Simulation summary

crystal, symmetry, functional, remark, enthalpy of formation [eV per atom]
ordered Mo0.5W0.5S2, P-6m2, RPA@r2SCAN, doubtful: it includes the strain energy of another functional's geometry, -1.02
HfPd2NiGe2, P-4m2, SevenNet-l3i5 (machine-learned potential), -, -0.51
MnFe2Co4Pt2, P3m1, rVV10, doubtful: it includes the strain energy of another functional's geometry, 0.11
InNbPt2, P4/mmm, PBEsol, -, -0.53
C8H7SbO2, P21, rVV10, -, -0.13
NaCl-type LuBi, -, LDA, -, -0.78
HfTi2Pt, Ama2, PBEsol, -, -0.62
K2CdGe, Cmcm, SevenNet-0 (machine-learned potential), -, -0.15